DFT results

formula & symmetry & system & theory & remark & greatest distance moved by any host atom [Å] \\
\hline
MgSn$_{3}$Zn$_{2}$O$_{6}$ & Cm & Cu$_{\mathrm{i}}^{0}$, 24-atom supercell & r2SCAN+D3(BJ) & doubtful: a label or description may not fit the structure that was computed & 0.136 \\
HfAuAl & F-43m & Hf$_{\mathrm{i}}^{0}$, 48-atom supercell & r2SCAN & - & 0.149 \\
Mn$_{3}$Al$_{4}$ & I4/mmm & H$_{\mathrm{i}}^{0}$, 35-atom supercell & PBEsol & - & 0.153 \\
MgCd$_{2}$Se$_{3}$ & Cm & Cd$_{\mathrm{i}}^{0}$, 24-atom supercell & r2SCAN & - & 0.431 \\